r2SCAN+rVV10 predicts that the ligand transfer O* + Hacnac → O-H* + acnac* (acnac = 4-iminopent-2-en-2-olate), which hands acnac to a top Si atom (originally bonded to 4 O) on a-SiO2 with free OH at 1.4 per nm² (cell area 1.45 nm²) (remark: not checked against measurements; another Si also takes a fifth neighbour, which the equation doesn't show; one patch of a glass that a learned potential made; the site is in a strained three-membered ring; the surface is metastable, as it has a lower form) has an adsorption energy before reaction (negative if bound) of -2.31 eV and a reaction energy (from the separated reactants to the product) of -1.16 eV.